Simulation summary

revPBE+D3 gives KTP-type rubidium titanyl arsenate a formation energy of -2.07 eV per atom. BEEF-vdW predicts that VNaSi<sub>2</sub>O<sub>6</sub> pyroxene has a formation energy of -2.55 eV per atom. optB86b-vdW gives barium manganese arsenide (I4/mmm) a formation energy of -0.70 eV per atom. PBE gives 3C-gallium phosphide a formation energy of -0.43 eV per atom. Experimentally, it has a formation enthalpy of -100.2 kJ/mol (zincblende, 298 K). rVV10 predicts that Bi<sub>2</sub>Cs<sub>3</sub>I<sub>6</sub>Cl<sub>3</sub> (P-3m1) has a formation energy of -1.20 eV per atom. BLYP gives boron carbide (Cm) a formation energy of -0.12 eV per atom. Experimentally, B4C (R-3m) has a formation enthalpy of -71.1 kJ/mol, or -0.147 eV/atom (298.15 K). r2SCANh predicts that α-gallium fluoride has a formation energy of -2.95 eV per atom. When it is measured, the formation enthalpy is -1174.9 kJ/mol (298 K). LDA predicts that beryllium sulfate (I-4) has a formation energy of -2.17 eV per atom. Experiment gives it a formation enthalpy of -288.05 kcal/mol (α, 298 K). r2SCAN, corrected for spin-orbit coupling predicts that Cd2SnO4 (Pbam) has a formation energy of -1.54 eV per atom. r2SCAN predicts that orthorhombic perovskite strontium hafnate (Pnma) has a formation energy of -3.65 eV per atom. Experimentally, it has a formation enthalpy of -426.26 kcal/mol (298 K). r2SCAN-L gives fluorite calcium fluoride a formation energy of -4.08 eV per atom. Measurements on it find a formation enthalpy of -290.3 kcal/mol. BLYP gives rock-salt cobalt(II) oxide (Fm-3m) a formation energy of -0.70 eV per atom. When it is measured, the formation enthalpy is -237.9 kJ/mol. optB88-vdW predicts that Li2In2GeS6 (Cc) has a formation energy of -0.84 eV per atom. RPBE gives defect chalcopyrite mercury gallium selenide a formation energy of -0.44 eV per atom. PBEsol gives tellurium tetrachloride (C2/c) a formation energy of -0.67 eV per atom. When TeCl4 (C2/c) is measured, the formation enthalpy is -77.2 kcal/mol (298 K). r2SCAN-L gives cesium tellurium iodide (Fm-3m) a formation energy of -0.91 eV per atom.